Simulation summary

DFT-r2SCAN predicts that MoSi$_{2}$ [I4/mmm] (C11b phase, tensile loading in the [001] direction with the other stresses relaxed, hydrostatic pressure fixed at 4 GPa, stress and strain measured from the hydrostatically loaded state) (remark: past the first instability in r2SCAN) has a distance between the Mo-Si neighbours that the load stretches most (at 12.5% tensile strain) of 2.979 Å, a distance between the Mo-Si neighbours that the load stretches most (at 15% tensile strain) of 3.062 Å, a distance between the Mo-Si neighbours that the load stretches most (at 17.5% tensile strain) of 3.150 Å, a distance between the Mo-Si neighbours that the load stretches most (at 20% tensile strain) of 3.240 Å and a distance between the Mo-Si neighbours that the load stretches most (at 22.5% tensile strain) of 3.335 Å.
DFT-PBEsol predicts that Sn$_\text{Ni}$ in B2 NiAl (remark: not checked against measurements) has an isotropic principal value of the elastic dipole (positive if it expands the crystal) of 16.0 eV.
harmonic transition-state theory on RPBE//rev-vdW-DF2 predicts that the reaction NH3* → NH2* + H* on Ru/Si-terminated CsCl-type RuSi(110) has a log10 of the forward rate constant in s⁻¹ (200 °C) of -1.2, a log10 of the forward rate constant in s⁻¹ (300 °C) of 1.2, a log10 of the forward rate constant in s⁻¹ (400 °C) of 2.8, a log10 of the backward rate constant in s⁻¹ (300 °C, per site at unit coverages) of 6.1 and a log10 of the reaction probability per collision from the gas (300 °C) of -10.5.
DFT-r2SCAN gives a free-standing 1.85 nm thick (010) film of TiSi2 [Fddd] (with a the shortest axis and c the longest, 27 atomic layers, both faces Si-terminated and cut 0.72 Å above the next Ti layer) (remark: not checked against measurements) an excess energy over the bulk crystal (0 K) of 0.180 eV/atom and an excess energy per nominal surface area (0 K) of 1.91 J/m².
harmonic transition-state theory on optB88-vdW//rev-vdW-DF2 gives the AlH(a) → Al(a) + H(a) dissociation step on the W(110) facet (remark: the same calculation in rev-vdW-DF2 missed its lab check on barriers) a log10 of the forward rate constant in s⁻¹ (200 °C) of 12.4, a log10 of the forward rate constant in s⁻¹ (300 °C) of 12.5, a log10 of the forward rate constant in s⁻¹ (400 °C) of 12.5 and a log10 of the backward rate constant in s⁻¹ (300 °C, per site at unit coverages) of 10.2.
DFT-r2SCAN gives Sb substituting for Nb at the unstable stacking fault for 1/2[1$\bar{1}$1] slip on (110) in Nb [Im$\bar{3}$m] a Bader charge of Sb (on the site nearest the fault plane) of -1.08 e, a distance from Sb to its nearest atom (on the site nearest the fault plane) of 2.863 Å, a Bader charge of Sb (far from the fault) of -1.08 e, a distance from Sb to its nearest atom (far from the fault) of 2.928 Å and a relaxation volume (far from the fault) of 2.5 Å³.
PBE0-D3(BJ)//ωB97X-D3(BJ) gives the gas-phase dissociative electron attachment e⁻ + n-C6H14 → CH3CH2CH2CH2CH2 + CH3⁻ (parent molecule: hexane) (remark: not checked against measurements) a thermochemical threshold energy at 0 K of 3.76 eV.
scalar-relativistic r2SCAN predicts that an isolated neutral He–Bi atom pair (lowest electronic state found, relative to the separated-atom limit) (remark: not checked against measurements) has an interaction energy (0.1 Å apart) of 10046.4 eV, an interaction energy (0.125 Å apart) of 6831.9 eV, an interaction energy (0.15 Å apart) of 4854.7 eV, an interaction energy (0.2 Å apart) of 2710.5 eV, an interaction energy (0.25 Å apart) of 1687.0 eV and an interaction energy (0.3 Å apart) of 1125.4 eV.